1. hexagonal dinickel germanide in #194: r2SCAN percentage change in lattice constant a for a volume change of 1% 0.28, percentage lattice strain Δc/c at 1% volume dilatation 0.44
2. CaNiPt3O8 in R-3m, at 300 K: r2SCAN+U lattice component of thermal conductivity (κl) 22 W/m-K, phonon thermal conductivity of the isotopically pure crystal 22 W/m-K, lattice thermal conductivity at a crystallite size of 100 nm 11 W/m-K, lattice heat diffusivity 9.9 mm²/s, volumetric heat capacity at constant volume 2.23 MJ/(m³ K), Cv-weighted anharmonic phonon linewidth as % of frequency 1.0
3. rhombohedral In2AlCrO6 in #146: r2SCAN+U and HSE06 maximum longitudinal piezoelectric coefficient e33* 2.05 C m⁻², maximum longitudinal piezoelectric strain coefficient 9.2 pC/N, maximum shear piezoelectric charge constant 8.1 pC/N, hydrostatic charge coefficient dh (absolute value) 6.7 pC/N, max. longitudinal piezo voltage constant g 60.8 mV m/N, highest electromechanical coupling constant K² (thickness mode) 11.0 %
4. monoclinic CaY2IrO6 in #14: r2SCAN (remark: has imaginary modes) phonon ω_min (imaginary modes negative) -97 cm-1, largest phonon frequency in the Brillouin zone 676 cm-1, highest zone-centre LO frequency 675 cm-1